Ni3CuN (Pm-3m) (no spin) was studied in DFT-r2SCAN, where its formation energy equals -0.01 eV/atom.
Within DFT-r2SCAN, Sc2CoIrSi2 (Pmc21) is found to have a formation energy of -1.00 eV/atom.
Y3Pt5Bi5 (R3m) was studied in r2SCAN+rVV10, where its formation energy equals -0.73 eV/atom.
Within r2SCAN+rVV10, Tl4TiS4 (P-1) is found to have a formation energy of -0.82 eV/atom.
LiMg2Ni (Fm-3m) was studied in DFT-r2SCAN, where its formation energy equals -0.07 eV/atom.
AlWO4F (C2/c) was studied in DFT-r2SCAN, where its formation energy equals -2.82 eV/atom.
Within DFT-r2SCAN, Ca2RuCl6 (C2/m) is found to have a formation energy of -1.97 eV/atom.
Sr2CrWO6 (I4/mmm) was studied in r2SCAN+U, where its formation energy equals -2.79 eV/atom.
Within r2SCAN+U, Sr16Cr7SnW8O48 (R3) is found to have a formation energy of -2.74 eV/atom.
LiAlSiTe4 (I-4) was studied in r2SCAN+rVV10, where its formation energy equals -0.50 eV/atom.
Within DFT-r2SCAN, Zr2Bi2N (P-3m1) is found to have a formation energy of -0.92 eV/atom.
Within DFT-PBEsol, SnV2CS2 (P-3m1) is found to have a formation energy of -0.68 eV/atom.
TaW2Mo (Fm-3m) was studied in DFT-r2SCAN, where its formation energy equals -0.07 eV/atom.
Within r2SCAN+rVV10, CaP2O6N2H6 (P-3) is found to have a formation energy of -1.68 eV/atom.
Bi4PdO5(SO4)2 (P-4) was studied in DFT-r2SCAN, where its formation energy equals -1.22 eV/atom.
BiTcO5 (P-1) was studied in r2SCAN+rVV10, where its formation energy equals -1.47 eV/atom.
NaZr8TaC8Bi2 (P3m1) was studied in DFT-r2SCAN, where its formation energy equals -0.85 eV/atom.
Within r2SCAN+rVV10, In2WO4 (P212121) is found to have a formation energy of -1.69 eV/atom.
Ga2WN4 (Fd-3m) was studied in DFT-r2SCAN, where its formation energy equals -0.33 eV/atom.
Within r2SCAN+rVV10, PtIn2Te2Se2 (P-3m1) is found to have a formation energy of -0.54 eV/atom.
Al7RuSi16O42(O2)3 (P1) was studied in r2SCAN+rVV10, where its formation energy equals -2.84 eV/atom.
Within DFT-r2SCAN, Ca4Al2Sb2Se3 (P63/mmc) is found to have a formation energy of -1.51 eV/atom.
MoO3 (P212121) was studied in DFT-r2SCAN, where its formation energy equals -2.05 eV/atom. In experiments on MoO3 (Pnma), the formation enthalpy is -755 kJ/mol (298 K).
Within DFT-PBEsol, KHf2N3 (I4/mmm) is found to have a formation energy of -1.45 eV/atom.
SrY2Al2Ge2Te3 (Cm) was studied in r2SCAN+rVV10, where its formation energy equals -1.08 eV/atom.
CdBeSe2 (I-42d) was studied in r2SCAN+rVV10, where its formation energy equals -0.81 eV/atom.
V2W3O14 (R-3m) was studied in r2SCAN+U+rVV10, where its formation energy equals -2.16 eV/atom.
Ti11IrO24 (P2) was studied in r2SCAN+U, where its formation energy equals -3.08 eV/atom.
Within r2SCAN+rVV10, ScAlSe3 (Pnma) is found to have a formation energy of -1.47 eV/atom.
Within DFT-r2SCAN, CrPaO5 (Pbcm) is found to have a formation energy of -2.88 eV/atom.
Within DFT-r2SCAN, Cd2Al2C (R-3m) is found to have a formation energy of 0.00 eV/atom.
Li2MgTi3O8 (P63mc) was studied in DFT-r2SCAN, where its formation energy equals -3.06 eV/atom.